Calculated properties

- CoLi4ScSn2 (R3m): r2SCAN maximum on-site magnetic moment 1.71 μ_B, magnetization 0.00 T, absolute value of the spin polarization at E_F 0.0 %, magnetic energy difference ΔE = E_other − E_FM (lowest-energy other order) -3 meV per magnetic atom